Simulation summary

formula  symmetry  system  functional  remark  result
vacant O site with SH introduced, located close to where amorphous SiO$_{2}$ meets amorphous InGaZnO$_{4}$ in model 2  -  1.2 Å into the amorphous InGaZnO4 from interface 1  r²SCAN  one site in one model; the defect moves or rebonds away from this site; a nearby site is lower; a lower structure may be missing; the passivant doesn't stay bonded at the defect; includes a wider rearrangement of the stack; not checked against measurements  binding energy (positive if bound) relative to a free SH radical (Fermi level at the VBM of amorphous InGaZnO4) 2.78 eV; binding energy (positive if bound) relative to a free SH radical (Fermi level at mid-gap of amorphous InGaZnO4) 3.54 eV; binding energy (positive if bound) relative to a free SH radical (Fermi level at the CBM of amorphous InGaZnO4) 4.29 eV
Mo-decorated (10$\bar{1}$1)[1$\bar{2}$10] symmetric tilt grain boundary in hcp Ru  -  1.52 solute atoms per nm²  RPBE  the same calculation in r2SCAN missed its lab check  segregation energy from its most stable site in bulk Ru (negative if bound) (most stable site) -0.21 eV
gas-phase reaction SiCl(CH3)3 + cyclo[NHSiH2NHSiH2] → Si(CH3)3(cyclo[NSiH2NHSiH2]) + HCl  -  second reactant: a molecular model of a silazane ring of two Si; surface modeled: silicon nitride  ωB97M-V//ωB97X-D3(BJ)  not checked against measurements; a structure keeps a stray imaginary mode  activation enthalpy at 298 K (from separated reactants, singlet path) 105.6 kJ/mol
polar orthorhombic (Pca21) HfO2 with Sc on 6.25% of the cation sites and F on 3.12% of the anion sites  -  stress-free, one quasi-random Hf30Sc2O62F2 cell, single domain, axis 1 the long one and 3 along the polarization as counted from fluorite  r²SCAN  not checked against measurements  piezoelectric constant e33 -1.19 C/m²; piezoelectric constant e31 -1.80 C/m²; piezoelectric constant e32 -1.43 C/m²; piezoelectric constant e15 -0.31 C/m²; piezoelectric constant e24 0.56 C/m²
corundum-type Ga$_{2}$O$_{3}$  -  iron on the gallium site  r²SCAN with HSE06 band edges  a further charge may be stable; this method missed its lab check  highest stable charge 2 e; lowest stable charge -1 e
L12 TiIr$_{3}$  Pm$\bar{3}$m  (001) top surface, current in that plane and perpendicular to [100], single crystal with fully diffuse surfaces  r²SCAN + a Boltzmann size-effect model  not checked against measurements; its bulk resistivity comes from a calculation that missed its lab check  thin-film resistivity at 295 K (5 nm thick) 22.3 μΩ cm; thin-film resistivity at 295 K (10 nm thick) 17.5 μΩ cm; thin-film resistivity at 295 K (20 nm thick) 14.9 μΩ cm
native oxide of tungsten, modeled as amorphous WO$_{3}$ with 4.1 OH per nm²  -  reaction O-H* + Hf(NMe2)4 → O-Hf(NMe2)3* + HNMe2 (Hf(NMe2)4 = tetrakis(dimethylamido)hafnium) at a full inhibitor layer of acetic acid (bound by AcOH + OH* → C2H3O2* + H2O; 3.4 per nm²), 1.46 nm² cell  r²SCAN+rVV10  not checked against measurements; may be too low, as electrons probably enter the slab's coarsely sampled conduction band; one patch of a glass that a learned potential made  reaction energy (from the separated reactants to the adsorbed products) -2.07 eV; reaction energy (from the separated reactants to the separated products) -1.82 eV
layer of adsorbed NH on silicon-terminated NiSi$_{2}$ (111)  -  1.15 nm² cell  rev-vdW-DF2  the surface itself rearranges; at best metastable in rev-vdW-DF2; lies above a mixture of thinner and denser layers in rev-vdW-DF2  work function (11.3 per nm²) 4.09 eV; mean Bader charge per adsorbate (11.3 per nm²) -1.35 e
HCl adsorbed on the bare (110) facet of Mo  -  coverage 0.89 per nm², reacted: split into Cl (on Mo) and H (on Mo), 1 Cl-H bond opened  r²SCAN+rVV10  this method missed its lab check; other products may be lower  reactive adsorption energy from the gas (negative if exothermic) -3.11 eV
InGaZnO$_{4}$ in the amorphous phase  -  O atom (bonded to 1 Ga and 2 Zn; 3.68 Å from the defect) at an O vacancy (charge +2; the missing O was bonded to 2 Ga and 1 Zn; nearest metals Ga at 2.3 Å, Zn at 2.6 Å, Ga at 3.0 Å, Ga at 3.4 Å and Zn at 3.4 Å)  LAK on r²SCAN geometries  such values missed their lab check; a learned potential made the glass  quadrupole coupling C_Q of ¹⁷O 4.99 MHz
hydroxyl-terminated α-Al$_{2}$O$_{3}$(0001) (15.3 μ-OH/nm²)  -  band of the bend of OH bonded to two Al (the 2nd highest in wavenumber of 3 such; 2 modes per cell) at the reacting site before the step O-H* + SiCl4 → O-SiCl3* + HCl, 1.4 nm² cell  r²SCAN+rVV10  such values missed their lab check in r2SCAN+rVV10; less sure, as it couples to atoms that were held  harmonic wavenumber of the band's lowest mode 806 cm-1; harmonic wavenumber of the band's highest mode 818 cm-1
amorphous GaZnO_x (Ga/Zn = 5/1)  -  O atom (bonded to 3 Ga and 1 Zn; 3.19 Å from the defect) at interstitial H (charge +1; as a hydroxyl; nearest metals Ga at 2.4 Å, Zn at 2.4 Å, Ga at 2.6 Å, Ga at 3.1 Å and Ga at 3.2 Å)  LAK on r²SCAN geometries  such values missed their lab check; a learned potential made the glass  quadrupole coupling C_Q of ¹⁷O 3.65 MHz
the gas-phase ion-pair formation e⁻ + Zr(OEt) → Zr⁺ + OEt⁻ + e⁻  -  -  PBE0-D3(BJ)//ωB97X-D3(BJ)  not checked against measurements; an atom's spin-orbit lowering may be too small  thermochemical threshold energy at 0 K 9.56 eV
Cu  Fm$\bar{3}$m  in shear on (110) along [1-10], other stresses relaxed  r²SCAN  -  true shear stress (at 15.8% shear strain) 2.44 GPa; true shear stress (at 17.5% shear strain) 2.31 GPa
diamond cubic Si  Fd$\bar{3}$m  complex of oxygen in an interstitial position and lithium in an interstitial position, charge +1, atom: Li with 1 O at 1.87 Å and 7 Si at 2.49 to 2.84 Å, part of the defect  PBEsol ΔSCF on r²SCAN geometries  such values missed their lab check, which had only other elements; one k-point can split like atoms by about 0.3 eV  core-level Li 1s binding-energy shift (relative to interstitial Li at charge +1) 0.05 eV
free-standing (100) slab of tetragonal (P42/nmc) HfO$_{2}$ with 8 cation layers  -  indexed on a 3.6 × 3.6 × 5.2 Å cell, with 3 HCl taken up on each face per 37 Å² cell  r²SCAN+rVV10  not checked against measurements  surface energy (mean of both faces, relative to the crystal and free HCl at 0 K) -0.30 J/m2; energy relative to the bulk monoclinic (P21/c) phase and free HCl at 0 K 42.4 meV per cation; energy of the crystal that it was cut from relative to the bulk monoclinic (P21/c) phase 127.8 meV per cation
surface-bound SiClN(CH$_{3}$)$_{2}$ on silicon-terminated CoSi$_{2}$(111)  -  -  rev-vdW-DF2  -  net Bader charge on the adsorbate -0.11 e; work function change on adsorption (one adsorbate per 1.12 nm²) -0.82 eV; highest harmonic wavenumber of the adsorbate 3030 cm-1
CaSi  Cmcm  vacancy on the calcium sublattice  LAK + defect scattering theory  not checked against measurements  residual resistivity in the dilute limit (averaged over directions) 42.5 μΩ cm per at.%
a free-standing (111) film of 5 cation layers cut from polar orthorhombic (Pca21) Hf0.5Zr0.5O2  -  polar axis c, Hf and Zr in alternate planes, with 1 H2O taken up on each face per 45 Å² cell  one-shot HSE06 on r²SCAN+rVV10 orbitals and geometries  not checked against measurements  energy of the crystal that it was cut from relative to the bulk monoclinic (P21/c) phase 66.1 meV per cation
amorphous SiO2 with 4.1 OH per nm²  -  MoOF4 adsorbed, 1.45 nm² cell  optB88-vdW//r²SCAN+rVV10  not checked against measurements; one patch of a glass that a learned potential made; the slab has a lower form  molecular adsorption energy (negative if bound) -0.98 eV
substitutional Ge on the S site in freestanding 1T-SnS$_{2}$ monolayer  -  -  HSE06  a further charge may be stable  most stable charge with Fermi level in mid gap 0.00 e; highest stable charge 2 e; lowest stable charge -1 e
amorphous oxide with a metal composition of In:Ga:Zn = 5:1:3  -  O atom (neighbours Zn at 2.01 Å (which has 4 O), In at 2.11 Å (5 O), In at 2.17 Å (7 O), In at 2.30 Å (6 O); 2.51 Å from the defect) at an O vacancy (charge +2; the missing O was bonded to 2 In and 1 Zn; nearest metals Zn at 2.0 Å, In at 2.4 Å, In at 2.5 Å, In at 3.4 Å and In at 3.5 Å)  LAK ΔSCF on r²SCAN geometries  not checked against measurements; a learned potential made the glass; without the cell's charged background, about 0.2 eV higher per unit of positive charge  core-level O 1s binding-energy shift (relative to its element's mean in the defect-free film) 0.33 eV
(3 NH$_{2}$ + 1 NH$_{3}$) per 4 top Al atoms on AlN(0001)  -  reaction Mo(MeCp)(CO)2(NO) → Mo(MeCp)(CO)(NO)* + CO (Mo(MeCp)(CO)2(NO) = dicarbonyl(methylcyclopentadienyl)(nitrosyl)molybdenum), 1.00 nm² cell, gas at 10 Pa  transition-state theory on optB88-vdW//r²SCAN+rVV10  not checked against measurements; the polar slab has an unscreened field  Arrhenius activation energy of desorption of the gaseous product (250 °C) 0.17 eV; log10 of the rate constant of desorption of the gaseous product in s⁻¹ (250 °C) 12.0
gas-phase ion-pair formation e⁻ + BMe2(NEtMe) → BMe2⁻ + NEtMe⁺ (rearranged) + e⁻  -  -  ωB97M-V//ωB97X-D3(BJ)  not checked against measurements  thermochemical threshold energy at 0 K 10.43 eV